Within r2SCAN, PbGe3S4 (Pm) is found to have a net moment of 0.00 μB per atom.
Within r2SCAN+rVV10, Ca2Mg3Al (R-3m) is found to have an energy of formation of -0.16 eV per atom.
the (11-24) TiAuAl surface (P63/mmc) was studied in r2SCAN, where its work function equals 4.15 eV.
Within HSE06, Sr2VN3 (C2/c) is found to have a calculated band gap of 2.54 eV.